Simulation summary

One impact of a neutral 15 eV Ar atom on initially bare Si(100), with buckled dimers (p(2×2)), after adding 13.5 F per nm² (incident along the normal, on a line that passes 0.72 Å from F 1.0 Å above the top and 1.81 Å from Si 0.2 Å below the top, slab at 0 K, at the moment of the greatest force on the projectile) was studied in r2SCAN (remark: not checked against measurements; one trajectory, not a mean), where its E_pot − E_pot(slab at rest, projectile at ∞) equals 5.68 eV.